DFT results

When Nb2GaC MAX phase (P63/mmc) is calculated with HISS, the near-Fermi-level density of states (DOS, window half-width ≈ 0.4 eV) is 0.313 states/eV per atom.